Simulation summary

Task: estimate the r2SCAN+rVV10 result for the etch step (*Ge)2(*GeH)Ge• + HCl(g) → (*Ge)2(*GeH)GeCl + H(g) (the dangling bond taking Cl from HCl) on H/Ge(100)-(2×1) with H-Ge-Ge-H dimers (in-plane cell area of 1.28 nm²) (remark: not checked against measurements).
Answer: adsorption energy ΔE_ads of the unreacted species (more negative = more strongly bound) -0.23 eV, ΔE_rxn with reactants and products at infinite separation 0.79 eV, adsorbed product complex energy with respect to the isolated reactants 0.76 eV and E_des of the gaseous product 0.02 eV

Q: What does r2SCAN+rVV10 give for the etch step (*N)2(*NH)SiCl + H2O(g) → (*N)2SiCl(OH)···*NH2 (H2O adding across the Si-N back bond (to *NH)) on β-Si3N4(0001) with 6.0 Cl and 6.0 NH per nm² (1.50 nm² cell) (remark: not checked against measurements)?
A: The adsorption energy ΔE_ads of the unreacted species (more negative = more strongly bound) is -0.17 eV and the relative energy of the product at the best site found (separated reactants as zero) is 1.42 eV.